First-principles data

mBJ run on BiRh2AsS2 in #4 finished: calculated band gap = 0.79 eV
HSE06 hybrid DFT run on Cd2Hg3Se5 in #166 (remark: doubtful: it includes the strain energy of another functional's geometry) finished: formation energy = -0.27 eV per atom